Simulation summary

BiRhLa (space group Pnma)
functional: r2SCAN
plasma energy ħω_p: 2.91 eV
Fermi velocity vF (rms): 2.94 ×10⁵ m/s
figure of merit ρ0λ: 18.5 ×10⁻¹⁶ Ω m²
plasma frequency along the direction where it is lowest: 2.70 eV
largest principal plasma frequency: 3.10 eV
resistivity scaling figure of merit ρλ for the best axis: 15.8 ×10⁻¹⁶ Ω m²

In₃Pd₂ (space group P3̄m1)
functional: r2SCAN
plasma energy ħω_p: 5.75 eV
Fermi velocity vF (rms): 9.73 ×10⁵ m/s
figure of merit ρ0λ: 14.9 ×10⁻¹⁶ Ω m²
plasma frequency along the direction where it is lowest: 4.75 eV
largest principal plasma frequency: 6.19 eV
resistivity scaling figure of merit ρλ for the best axis: 13.3 ×10⁻¹⁶ Ω m²

In₃Cr₂Sc₄C₃ (space group C2/c)
functional: r2SCAN
plasma energy ħω_p: 3.14 eV
Fermi velocity vF (rms): 4.40 ×10⁵ m/s
figure of merit ρ0λ: 26.1 ×10⁻¹⁶ Ω m²
plasma frequency along the direction where it is lowest: 0.81 eV
largest principal plasma frequency: 3.81 eV
resistivity scaling figure of merit ρλ for the best axis: 18.2 ×10⁻¹⁶ Ω m²

Ca3Au5Zn6 (space group Pmmn)
functional: r2SCAN
plasma energy ħω_p: 4.64 eV
Fermi velocity vF (rms): 6.53 ×10⁵ m/s
figure of merit ρ0λ: 16.1 ×10⁻¹⁶ Ω m²
plasma frequency along the direction where it is lowest: 3.40 eV
largest principal plasma frequency: 5.65 eV
resistivity scaling figure of merit ρλ for the best axis: 11.0 ×10⁻¹⁶ Ω m²

La2Rh3IrGa4 (space group P-4m2)
functional: r2SCAN
plasma energy ħω_p: 4.32 eV
Fermi velocity vF (rms): 5.54 ×10⁵ m/s
figure of merit ρ0λ: 15.9 ×10⁻¹⁶ Ω m²
plasma frequency along the direction where it is lowest: 3.28 eV
largest principal plasma frequency: 5.87 eV
resistivity scaling figure of merit ρλ for the best axis: 9.27 ×10⁻¹⁶ Ω m²

Pt₂YLaSi₂ (space group P3̄m1)
functional: r2SCAN
plasma energy ħω_p: 4.79 eV
Fermi velocity vF (rms): 5.26 ×10⁵ m/s
figure of merit ρ0λ: 12.8 ×10⁻¹⁶ Ω m²
plasma frequency along the direction where it is lowest: 3.02 eV
largest principal plasma frequency: 5.47 eV
resistivity scaling figure of merit ρλ for the best axis: 10.6 ×10⁻¹⁶ Ω m²

Au₂Pt₇Y₃ (space group R3̄m)
functional: r2SCAN
plasma energy ħω_p: 2.95 eV
Fermi velocity vF (rms): 3.43 ×10⁵ m/s
figure of merit ρ0λ: 20.7 ×10⁻¹⁶ Ω m²
plasma frequency along the direction where it is lowest: 2.81 eV
largest principal plasma frequency: 3.02 eV
resistivity scaling figure of merit ρλ for the best axis: 19.8 ×10⁻¹⁶ Ω m²

Pd₂As (space group Cmc2₁)
functional: r2SCAN
plasma energy ħω_p: 2.93 eV
Fermi velocity vF (rms): 4.30 ×10⁵ m/s
figure of merit ρ0λ: 25.9 ×10⁻¹⁶ Ω m²
plasma frequency along the direction where it is lowest: 2.86 eV
largest principal plasma frequency: 2.97 eV
resistivity scaling figure of merit ρλ for the best axis: 25.1 ×10⁻¹⁶ Ω m²

Ta₂Sr₂O₅N (space group P4/mmm)
functional: r2SCAN
plasma energy ħω_p: 3.81 eV
Fermi velocity vF (rms): 6.30 ×10⁵ m/s
figure of merit ρ0λ: 21.3 ×10⁻¹⁶ Ω m²
plasma frequency along the direction where it is lowest: 3.70 eV
largest principal plasma frequency: 3.87 eV
resistivity scaling figure of merit ρλ for the best axis: 21.1 ×10⁻¹⁶ Ω m²

Rh₂LaAsP (space group P4/nmm)
functional: r2SCAN
plasma energy ħω_p: 3.42 eV
Fermi velocity vF (rms): 3.74 ×10⁵ m/s
figure of merit ρ0λ: 16.8 ×10⁻¹⁶ Ω m²
plasma frequency along the direction where it is lowest: 2.25 eV
largest principal plasma frequency: 3.88 eV
resistivity scaling figure of merit ρλ for the best axis: 13.3 ×10⁻¹⁶ Ω m²

Mg₅Sc (space group P4/mmm)
functional: r2SCAN
plasma energy ħω_p: 5.08 eV
Fermi velocity vF (rms): 6.89 ×10⁵ m/s
figure of merit ρ0λ: 14.3 ×10⁻¹⁶ Ω m²
plasma frequency along the direction where it is lowest: 4.66 eV
largest principal plasma frequency: 5.28 eV
resistivity scaling figure of merit ρλ for the best axis: 13.5 ×10⁻¹⁶ Ω m²

CrTiVTe4 (space group Cm)
functional: r2SCAN
plasma energy ħω_p: 0.74 eV
Fermi velocity vF (rms): 1.49 ×10⁵ m/s
figure of merit ρ0λ: 141 ×10⁻¹⁶ Ω m²
plasma frequency along the direction where it is lowest: 0.47 eV
largest principal plasma frequency: 0.87 eV
resistivity scaling figure of merit ρλ for the best axis: 103 ×10⁻¹⁶ Ω m²

AgCuCa₂ (space group P4/mmm)
functional: r2SCAN
plasma energy ħω_p: 6.22 eV
Fermi velocity vF (rms): 6.99 ×10⁵ m/s
figure of merit ρ0λ: 9.81 ×10⁻¹⁶ Ω m²
plasma frequency along the direction where it is lowest: 6.08 eV
largest principal plasma frequency: 6.49 eV
resistivity scaling figure of merit ρλ for the best axis: 9.43 ×10⁻¹⁶ Ω m²

Ca2Mg3Ir2 (space group C2/m)
functional: r2SCAN
plasma energy ħω_p: 3.67 eV
Fermi velocity vF (rms): 5.20 ×10⁵ m/s
figure of merit ρ0λ: 19.9 ×10⁻¹⁶ Ω m²
plasma frequency along the direction where it is lowest: 3.17 eV
largest principal plasma frequency: 3.92 eV
resistivity scaling figure of merit ρλ for the best axis: 17.2 ×10⁻¹⁶ Ω m²

Zn₃Ag (space group Pmmn)
functional: r2SCAN
plasma energy ħω_p: 8.30 eV
Fermi velocity vF (rms): 13.4 ×10⁵ m/s
figure of merit ρ0λ: 9.87 ×10⁻¹⁶ Ω m²
plasma frequency along the direction where it is lowest: 7.59 eV
largest principal plasma frequency: 8.83 eV
resistivity scaling figure of merit ρλ for the best axis: 9.24 ×10⁻¹⁶ Ω m²

Pd₂IrNb₂ (space group Immm)
functional: r2SCAN
plasma energy ħω_p: 5.56 eV
Fermi velocity vF (rms): 4.76 ×10⁵ m/s
figure of merit ρ0λ: 8.15 ×10⁻¹⁶ Ω m²
plasma frequency along the direction where it is lowest: 3.08 eV
largest principal plasma frequency: 7.09 eV
resistivity scaling figure of merit ρλ for the best axis: 5.29 ×10⁻¹⁶ Ω m²

IrSi₄P₄ (space group P1)
functional: r2SCAN
plasma energy ħω_p: 3.03 eV
Fermi velocity vF (rms): 3.96 ×10⁵ m/s
figure of merit ρ0λ: 23.5 ×10⁻¹⁶ Ω m²
plasma frequency along the direction where it is lowest: 2.22 eV
largest principal plasma frequency: 3.77 eV
resistivity scaling figure of merit ρλ for the best axis: 17.7 ×10⁻¹⁶ Ω m²

Ta₅Sr₃O₁₅ (space group P4/mbm)
functional: r2SCAN
plasma energy ħω_p: 2.21 eV
Fermi velocity vF (rms): 4.67 ×10⁵ m/s
figure of merit ρ0λ: 49.3 ×10⁻¹⁶ Ω m²
plasma frequency along the direction where it is lowest: 1.22 eV
largest principal plasma frequency: 3.42 eV
resistivity scaling figure of merit ρλ for the best axis: 21.8 ×10⁻¹⁶ Ω m²

SrPtAl (space group Pnma)
functional: r2SCAN
plasma energy ħω_p: 3.75 eV
Fermi velocity vF (rms): 5.08 ×10⁵ m/s
figure of merit ρ0λ: 19.2 ×10⁻¹⁶ Ω m²
plasma frequency along the direction where it is lowest: 3.16 eV
largest principal plasma frequency: 4.57 eV
resistivity scaling figure of merit ρλ for the best axis: 12.8 ×10⁻¹⁶ Ω m²

Sn₂Ca₃N₂ (space group I4/mmm)
functional: r2SCAN
plasma energy ħω_p: 4.12 eV
Fermi velocity vF (rms): 6.79 ×10⁵ m/s
figure of merit ρ0λ: 21.4 ×10⁻¹⁶ Ω m²
plasma frequency along the direction where it is lowest: 1.81 eV
largest principal plasma frequency: 4.87 eV
resistivity scaling figure of merit ρλ for the best axis: 16.0 ×10⁻¹⁶ Ω m²

HfTi2Sn (space group Cmcm)
functional: r2SCAN
plasma energy ħω_p: 1.55 eV
Fermi velocity vF (rms): 2.19 ×10⁵ m/s
figure of merit ρ0λ: 47.6 ×10⁻¹⁶ Ω m²
plasma frequency along the direction where it is lowest: 1.14 eV
largest principal plasma frequency: 1.81 eV
resistivity scaling figure of merit ρλ for the best axis: 36.5 ×10⁻¹⁶ Ω m²

Eu2Co2GeC (space group Immm)
functional: r2SCAN
plasma energy ħω_p: 1.70 eV
Fermi velocity vF (rms): 1.68 ×10⁵ m/s
figure of merit ρ0λ: 36.0 ×10⁻¹⁶ Ω m²
plasma frequency along the direction where it is lowest: 0.70 eV
largest principal plasma frequency: 2.59 eV
resistivity scaling figure of merit ρλ for the best axis: 18.0 ×10⁻¹⁶ Ω m²

BiSc₆P₄ (space group Cmcm)
functional: r2SCAN
plasma energy ħω_p: 2.23 eV
Fermi velocity vF (rms): 3.33 ×10⁵ m/s
figure of merit ρ0λ: 35.2 ×10⁻¹⁶ Ω m²
plasma frequency along the direction where it is lowest: 1.18 eV
largest principal plasma frequency: 2.68 eV
resistivity scaling figure of merit ρλ for the best axis: 24.2 ×10⁻¹⁶ Ω m²

GaZnNi₂ (space group P4/mmm)
functional: r2SCAN
plasma energy ħω_p: 6.49 eV
Fermi velocity vF (rms): 6.12 ×10⁵ m/s
figure of merit ρ0λ: 7.39 ×10⁻¹⁶ Ω m²
plasma frequency along the direction where it is lowest: 6.21 eV
largest principal plasma frequency: 6.62 eV
resistivity scaling figure of merit ρλ for the best axis: 7.24 ×10⁻¹⁶ Ω m²